At the r²SCAN level, Ca2AlPCl4 (No. 164) shows a K0 of 16 GPa.

According to r²SCAN, TiMnCo (No. 63) has a K0 of 134 GPa.

According to r2SCAN+rVV10, Mg2Zn3As2Te2 (No. 113) has a K0 of 52 GPa.

According to r²SCAN, Mn16CoNi3Bi8 (No. 89) has a K0 of 61 GPa.

At the r²SCAN level, Ni3Cu2 (R-3m) shows a K0 of 194 GPa.

At the r²SCAN level, Sc5As4S2 (No. 12) shows a K0 of 74 GPa.

At the r²SCAN level, La3Fe2Sb6 (No. 11) shows a K0 of 63 GPa.

According to r²SCAN, BaPaTaO6 (P312) has a K0 of 86 GPa.

At the r2SCAN+U level, cobalt(II) orthosilicate (Co2SiO4) (No. 227) shows a K0 of 212 GPa. Experimentally, Co2SiO4 (Fd-3m) has a bulk modulus of 210 GPa (γ (spinel), isothermal).

At the r2SCAN+rVV10 level, CO2 (R-3m) shows a K0 of 11 GPa. In the lab, CO2 (Pa-3) shows a bulk modulus of 6.35 GPa (150 K, adiabatic).

According to r²SCAN, KMg3Pd(AsO4)3 (C2/c) has a K0 of 110 GPa.

At the r²SCAN level, ScTi2TaC4 (No. 166) shows a K0 of 246 GPa.

At the r²SCAN level, Rb4V2O7 (No. 164) shows a K0 of 24 GPa.

According to r2SCAN+rVV10, vanadium(V) oxide (V2O5) (No. 12) has a K0 of 78 GPa. As measured, V2O5 (Pmmn) has a bulk modulus of 50 GPa.

At the LDA level, Pt9Au5GeB2 (P31m) shows a K0 of 224 GPa.

According to r2SCAN+U, WMo2O6 (No. 136) has a K0 of 219 GPa.